Q: What does r²SCAN + spin-orbit coupling give for CrW3O12 (P1, No. 1)?
A: The σ/τ (undoped, best-conducting axis, 900 K) is 9.1e-05 ×10¹⁸ per Ω m s, the undoped σ/τ along the second-best conducting axis at 900 K is 7.6e-05 ×10¹⁸ per Ω m s and the undoped electrical conductivity normalised by relaxation time τ (third principal axis, 900 K) is 6e-05 ×10¹⁸ per Ω m s.

Task: estimate the r²SCAN + spin-orbit coupling result for Ba8As5F (I-4) (remark: The undoped crystal's own electrons and holes change the coefficient by 10 μV/K or more up to 10¹⁸ per cm³ at 900 K, and the second set's often at heavier doping and lower temperature too. Those values hang on the gap, and on giving electrons and holes the same relaxation time. r2SCAN usually makes a gap too narrow. HSE06 gives these bands a gap of 1.40 eV).
Answer: σ/τ at zero doping and T = 600 K 8.5e-05 ×10¹⁸ per Ω m s and σ/τ at zero doping and T = 900 K 0.0059 ×10¹⁸ per Ω m s

Q: What does r²SCAN + spin-orbit coupling give for CdC10N2H8I2 (Cmmm, No. 65)?
A: The σ/τ at zero doping and T = 900 K is 0.00019 ×10¹⁸ per Ω m s.

Q: What does HSE06 + spin-orbit coupling give for As2Te2Se (R-3m, No. 166)?
A: The σ/τ at zero doping and T = 600 K is 0.017 ×10¹⁸ per Ω m s and the σ/τ at zero doping and T = 900 K is 0.25 ×10¹⁸ per Ω m s.

Q: What does r²SCAN + spin-orbit coupling give for kesterite Ag2ZnSiSe4?
A: The σ/τ at zero doping and T = 900 K is 0.0024 ×10¹⁸ per Ω m s.

Task: estimate the r²SCAN + spin-orbit coupling result for ScNbNi2Sn2 (R3m, No. 160) (remark: The undoped crystal's own electrons and holes change the coefficient by 10 μV/K or more up to 10¹⁹ per cm³ at 600 K and up to 10²⁰ at 900 K, and the second set's often at heavier doping and lower temperature too. Those values, of which some even have their sign reversed, hang on the gap, and on giving electrons and holes the same relaxation time. HSE06 gives these bands a gap of 0.60 eV).
Answer: σ/τ at zero doping and T = 300 K 0.00027 ×10¹⁸ per Ω m s, σ/τ at zero doping and T = 600 K 0.11 ×10¹⁸ per Ω m s and σ/τ at zero doping and T = 900 K 0.97 ×10¹⁸ per Ω m s

Task: estimate the HSE06 + spin-orbit coupling result for stannite Cu2ZnSiTe4 (I-42m, No. 121).
Answer: undoped conductivity σ along lattice vector a divided by scattering time τ at 600 K 0.0012 ×10¹⁸ per Ω m s, undoped conductivity σ along lattice vector a divided by scattering time τ at 900 K 0.035 ×10¹⁸ per Ω m s, intrinsic electrical conductivity in the c direction divided by the relaxation time at 600 K 0.0010 ×10¹⁸ per Ω m s and intrinsic electrical conductivity in the c direction divided by the relaxation time at 900 K 0.030 ×10¹⁸ per Ω m s

Q: What does HSE06 + spin-orbit coupling give for AgCd2GaO4 (I-42m)?
A: The σ/τ at zero doping and T = 600 K is 0.00045 ×10¹⁸ per Ω m s and the σ/τ at zero doping and T = 900 K is 0.024 ×10¹⁸ per Ω m s.

Task: estimate the HSE06 + spin-orbit coupling result for AgMgGaSe3 (Cm).
Answer: σ/τ (undoped, best-conducting axis, 900 K) 0.0037 ×10¹⁸ per Ω m s, undoped σ/τ along the second-best conducting axis at 900 K 0.0018 ×10¹⁸ per Ω m s and undoped electrical conductivity normalised by relaxation time τ (third principal axis, 900 K) 0.0014 ×10¹⁸ per Ω m s

Task: estimate the r²SCAN + spin-orbit coupling result for tungsten sulfoselenide (WSeS) (P-3m1, No. 164) (remark: The undoped crystal's own electrons and holes change the coefficient by 10 μV/K or more up to 10¹⁸ per cm³ at 600 K and up to 10¹⁹ at 900 K, and the second set's often at heavier doping and lower temperature too. Those values hang on the gap, and on giving electrons and holes the same relaxation time. r2SCAN usually makes a gap too narrow. HSE06 gives these bands a gap of 0.96 eV).
Answer: σ/τ at zero doping and T = 600 K 0.0076 ×10¹⁸ per Ω m s and σ/τ at zero doping and T = 900 K 0.12 ×10¹⁸ per Ω m s

Q: What does r²SCAN + spin-orbit coupling give for BeZnGe2As4 (I-4) (remark: The undoped crystal's own electrons and holes change the coefficient by 10 μV/K or more up to 10¹⁸ per cm³ at 900 K, and the second set's often at heavier doping and lower temperature too. Those values hang on the gap, and on giving electrons and holes the same relaxation time. r2SCAN usually makes a gap too narrow. HSE06 gives these bands a gap of 1.20 eV)?
A: The σ/τ at zero doping and T = 600 K is 0.0016 ×10¹⁸ per Ω m s and the σ/τ at zero doping and T = 900 K is 0.048 ×10¹⁸ per Ω m s.

Task: estimate the r²SCAN + spin-orbit coupling result for skutterudite iridium triphosphide (Im-3, No. 204) (remark: The undoped crystal's own electrons and holes change the coefficient by 10 μV/K or more up to 10¹⁸ per cm³ at 600 K and up to 10¹⁹ at 900 K, and the second set's often at heavier doping and lower temperature too. Those values hang on the gap, and on giving electrons and holes the same relaxation time. r2SCAN usually makes a gap too narrow. HSE06 gives these bands a gap of 0.78 eV).
Answer: σ/τ at zero doping and T = 300 K 0.0029 ×10¹⁸ per Ω m s, σ/τ at zero doping and T = 600 K 0.25 ×10¹⁸ per Ω m s and σ/τ at zero doping and T = 900 K 1.2 ×10¹⁸ per Ω m s